Simulation summary

At the ωB97X-D3(BJ) level, the ligand-exchange pathway from ZrF₄ + AlCl₃ to ZrClF₃ + AlCl₂F in the gas phase shows a Zr-Cl distance (new bond, first product) of 2.34 angstrom, a Mayer bond order between the newly bonded Zr and Cl atoms in the first product of 1.04, a Hirshfeld atomic charge of zirconium in product 1 of 0.96 e, an Al-F bond length in the second product (bond formed by the reaction) of 1.64 angstrom, a Mayer's bond order for the new aluminum-fluorine bond in the second-listed product of 1.15 and a Hirshfeld charge on Al in the second product of 0.64 e.

At the ωB97X-D3(BJ) level, the ligand-exchange pathway from ZrCl₄ + BH₃ to ZrHCl₃ + BH₂Cl in the gas phase shows a reacting Zr-Cl bond length in reactant 1 of 2.31 angstrom, a Mayer bond order in reactant 1 of the Zr–Cl bond involved in the reaction of 1.12, a Hirshfeld stockholder charge of the first reactant's zirconium atom of 0.63 e, a r(B-H) for the reacting bond of reactant 2 of 1.20 angstrom, a MBO of the reacting B–H bond in reactant 2 of 0.98 and a q(B) (Hirshfeld, second reactant) of 0.18 e.

At the ωB97X-D3(BJ) level, gaseous ZrCl(OEt) (name: chloro(ethoxo)zirconium) (remark: a ground state's spin is unsure) shows a Zr-Cl internuclear distance of 2.384 angstrom, a Zr-O internuclear distance of 1.909 angstrom and a θ(Cl–Zr–O) of 142 deg.

At the ωB97X-D3(BJ) level, the ZrCl₄ + SiHCl₃ → Zr(SiCl₃)Cl₃ + HCl silylation transition state in the gas phase (singlet PES) shows a breaking Zr–Cl bond length of 2.64 angstrom, a Mayer bond order of the breaking Zr–Cl bond of 0.50, a breaking H–Si bond length of 1.97 angstrom, a Mayer bond order of the breaking H–Si bond of 0.23, an incipient Zr–Si bond distance of 2.80 angstrom and a MBO(Zr···Si) for the bond being formed of 0.52.

At the ωB97X-D3(BJ) level, gaseous ZrCl3(SMe)⁻ (doublet, anion of: trichloro(methanethiolato)zirconium) shows a center-to-ligand Zr-Cl separation of 2.431 angstrom, a Zr-S internuclear distance of 2.431 angstrom, a minimum bond angle θ(Cl–Zr–Cl) of 103 deg, a largest Cl–Zr–Cl bond angle of 125 deg, a minimum Cl-Zr-S angle of 102 deg and a maximum Cl-Zr-S angle of 125 deg.

According to PBE0-D3(BJ), gaseous ZrCl4(NMe3) has a Zr-Cl bond distance, center to ligand of 2.354 angstrom, a Zr-N bond distance, center to ligand of 2.501 angstrom, an intrinsic atomic orbital charge on the central Zr of 1.28 e and a q_Bader(Zr), central atom of 2.41 e.

At the PBE0-D3(BJ) level, gaseous ZrCl3(OtBu) shows a Zr-Cl bond distance, center to ligand of 2.347 angstrom, a Zr-O bond distance, center to ligand of 1.856 angstrom, an intrinsic atomic orbital charge on the central Zr of 1.36 e and a q_Bader(Zr), central atom of 2.44 e.

According to ωB97X-D3(BJ), the gas-phase ligand exchange ZrCl4 + Zn(C2H5)2 → Zr(C2H5)Cl3 + Zn(C2H5)Cl has a reacting Zr-Cl bond length in reactant 1 of 2.31 angstrom, a Mayer bond order in reactant 1 of the Zr–Cl bond involved in the reaction of 1.12, a Hirshfeld stockholder charge of the first reactant's zirconium atom of 0.63 e, a r(Zn-C) for the reacting bond of reactant 2 of 1.96 angstrom, a MBO of the reacting Zn–C bond in reactant 2 of 0.97 and a q(Zn) (Hirshfeld, second reactant) of 0.48 e.

According to ωB97X-D3(BJ), the transition state of the gas-phase protolysis ZrCl4 + HI → ZrCl3I + HCl (singlet path) has a breaking Zr–Cl bond length of 2.54 angstrom, a Mayer bond order of the breaking Zr–Cl bond of 0.66, a breaking H–I bond length of 1.85 angstrom, a Mayer bond order of the breaking H–I bond of 0.52, an incipient Zr–I bond distance of 2.94 angstrom and a MBO(Zr···I) for the bond being formed of 0.60.

According to PBE0-D3(BJ), gaseous ZrCl4(SMe2) has a Zr-Cl bond distance, center to ligand of 2.341 angstrom, a Zr-S bond distance, center to ligand of 2.805 angstrom, an intrinsic atomic orbital charge on the central Zr of 1.22 e and a q_Bader(Zr), central atom of 2.38 e.